Calculated properties

With r2SCAN+rVV10, we obtain for triclinic TlO(CH₄N₂)(CH₄PO₃N₂)(CH₅PO₃N₂)₂(OH)₂ in P1, #1 a bulk modulus of 26 GPa.
Calculations on ilmenite nickel(II) titanate with r2SCAN yield a bulk modulus of 202 GPa.
Calculations on zinc silicate-III with r2SCAN yield a bulk modulus of 87 GPa.
Calculations on rhombohedral Ba₂₄Sr₇PbO₃₂ in R3m, #160 with r2SCAN yield a bulk modulus of 73 GPa.
Calculations on spinel tricobalt tetraselenide with r2SCAN yield a bulk modulus of 90 GPa.
With r2SCAN+rVV10, we obtain for triclinic OsSb₁₆Si₁₆Te₄₇ in P1, #1 a bulk modulus of 27 GPa.
With r2SCAN, we obtain for orthorhombic ordered Sc₀.₅In₀.₅N in Pmma, #51 a bulk modulus of 161 GPa.
Calculations on cubic Ru₂VIn in Fm3̄m, #225 with r2SCAN yield a bulk modulus of 231 GPa.